Simulation summary

Task: estimate the BEEF-vdW result for rhombohedral Al7P4Sb3 (space group #160).
Answer: harmonic average of the effective mass of holes over crystal directions 0.293 m_0

Q: What does DFT (r2SCAN) give for tetragonal AuB (space group #129) (on the lattice of IrB)?
A: The mean distance to the closest neighbouring atom is 2.113 Å and the ⟨dNN⟩ (Au site, 4-fold coordination) is 2.204 Å.

Task: estimate the hybrid DFT (HSE06) result for tetragonal WMnCoGa (space group #139).
Answer: calculated Eg 0.00 eV

Task: estimate the DFT-PBEsol result for hexagonal HfPdIn (space group #194).
Answer: electrical resistivity at 300 K 26.0 uOhm cm

Q: What does DFT (r2SCAN) give for monoclinic Ca2InSbO6 (space group #12)?
A: The distance from oxygen to the closest atom in its first coordination shell is 1.978 Å and the longest O–X distance (X = first-shell neighbor) is 2.426 Å.

Task: estimate the DFT-PBEsol result for orthorhombic ordered ZnS0.4Se0.6 (space group #44) (remark: without LO-TO splitting).
Answer: maximum zone-center phonon frequency (no LO-TO splitting) 326 cm⁻¹

Task: estimate the DFT (r2SCAN) result for wakefieldite (yttrium vanadate) (+3% shear strain between [001] and [100]).
Answer: total energy per atom referenced to zero strain 1.840 meV/atom and shear stress component 1.476 GPa

Q: What does DFT (r2SCAN) give for Ca2VAsO7 (space group Cm) (+1% uniaxial strain along [100], other dimensions held)?
A: The mean distance to the closest neighbouring atom is 1.805 Å, the distance from vanadium to the closest atom in its first coordination shell is 1.688 Å and the longest V–X distance (X = first-shell neighbor) is 1.789 Å.